Calculated properties

Within optB88-vdW//rev-vdW-DF2, the reaction Si3H8* → SiH3SiHSiH3* + H* on Si-terminated IrSi(011) (axes b < a < c) precovered with 5.1 F per nm² (1.57 nm² cell) (remark: the same calculation in rev-vdW-DF2 missed its lab check on clean surfaces' barriers; an adsorbed state may be short-lived; it may split as it lands; the saddle is mainly another motion than the bond's breaking) is found to have an activation barrier relative to the adsorbed reactant of 0.08 eV.

Ta(CH₃O)(NH₂)* isomerization to Ta(CH₃OH)(NH)* on ε-TaN(101̄1) (N termination) was studied in optB88-vdW//rev-vdW-DF2 (remark: the same calculation in rev-vdW-DF2 missed its lab check), where its activation barrier relative to the adsorbed reactant equals 1.73 eV.

Within RPBE//rev-vdW-DF2, the reaction Co(CO)3(NO)* → Co(CO)3* + NO* on Si-terminated CoSi2(111) precovered with 5.4 CH3 per nm² (1.12 nm² cell) (remark: the surface itself rearranges; the reactant is unbound in this method, so this means little) is found to have an activation barrier relative to the adsorbed reactant of 0.44 eV.

Within optB88-vdW//rev-vdW-DF2, the dissociation of adsorbed CH₃CNCH₃ into adsorbed CH₃CNCH₂ and H on Ni/Si-terminated NiSi(010) (b < a < c setting) (remark: the same calculation in rev-vdW-DF2 missed its lab check) is found to have an activation barrier relative to the adsorbed reactant of 0.93 eV.

the reaction Si3H8* → SiH3SiHSiH3* + H* on Si-terminated C54-TiSi2(111) precovered with 8.8 Br per nm² (1.36 nm² cell) was studied in RPBE//rev-vdW-DF2 (remark: the surface itself rearranges; the layer rearranges into a lower form than its reference; it may split as it lands; the layer has a lower arrangement that the search missed; counts from the reactant's rearranged layer; the top may be too high, as its layer is in a higher form than the reactant's; the search may have missed a lower arrangement of the layer; may include a further rebuilding of the surface; the layer is metastable; the reactant is unbound in this method, so this means little), where its activation barrier relative to the adsorbed reactant equals 3.41 eV.

RhCl(PF₃)₂* dissociation into RhCl(PF₃)* and PF₃* on Rh(111) with 7.6 preadsorbed CO per nm² (cell cross-section 1.57 nm^2) was studied in RPBE//rev-vdW-DF2 (remark: the barrier may be too high, as the path starts above the reactants' lowest state; an earlier saddle may be higher), where its activation barrier relative to the adsorbed reactant equals 0.75 eV, its transition-state energy referenced to the vapor-phase reactant equals 0.85 eV and its change in apparent activation energy relative to the clean surface, both measured from the gas phase equals 2.25 eV.

Within RPBE//rev-vdW-DF2, the reaction Ta(CH3)3Cl2* → Ta(CH3)3Cl* + Cl* on Al-terminated Al3Ta(110) precovered with 7.2 Cl per nm² (1.4 nm² cell) (remark: the surface itself rearranges; the layer rearranges into a lower form than its reference; the layer has a lower arrangement that the search missed; the barrier may be far too high, as the path may not begin at the reactant's lowest pose; counts from the reactant's rearranged layer; may include a further rebuilding of the surface; only an estimate, as no saddle converged; the reactant is unbound in this method, so this means little) is found to have an activation barrier relative to the adsorbed reactant of 1.43 eV.

the dissociation of adsorbed HfH(NH₂)F into adsorbed Hf(NH₂)F and H on the Hf/N-terminated HfN(100) surface was studied in RPBE//rev-vdW-DF2, where its activation barrier relative to the adsorbed reactant equals 0.67 eV.

the dissociation of adsorbed CH₃C(O)CHC(CH₂)O into adsorbed CH₂C(O)CHC(CH₂)O and H on the Al/Ru-terminated RuAl(110) surface was studied in rev-vdW-DF2 (remark: this method missed its lab check), where its activation barrier relative to the adsorbed reactant equals 0.41 eV.

Within optB88-vdW//rev-vdW-DF2, the reaction Al(CH3)2Cl* → Al(CH3)2* + Cl* on Al/Rh-terminated RhAl(110) precovered with 15.8 Al per nm² (1.01 nm² cell) (remark: the same calculation in rev-vdW-DF2 missed its lab check on clean surfaces' barriers; the surface itself rearranges) is found to have an activation barrier relative to the adsorbed reactant of 0.27 eV, a transition-state energy referenced to the vapor-phase reactant of -1.13 eV and a change in apparent activation energy relative to the clean surface, both measured from the gas phase of 0.32 eV.

Within optB88-vdW//rev-vdW-DF2, chd ligand loss on Ru(101̄1) (Ru(C₆H₆)(chd)* → Ru(C₆H₆)* + chd*) (chd: 1,3-cyclohexadiene) (remark: the same calculation in rev-vdW-DF2 missed its lab check; the path may rise further; only an estimate, as no saddle converged) is found to have an activation barrier relative to the adsorbed reactant of 1.28 eV and a transition-state energy referenced to the vapor-phase reactant of -0.61 eV.

Within rev-vdW-DF2, the surface reaction MoBr₄_ads → MoBr₃_ads + Br_ads on Mo(110) with 10.7 × 10¹⁴ cm⁻² of preadsorbed CO (cell cross-section 1.12 nm^2) (remark: this method missed its lab check on clean surfaces' barriers; it may split as it lands; a ligand has nearly left the adsorbed molecule) is found to have an activation barrier relative to the adsorbed reactant of 0.33 eV.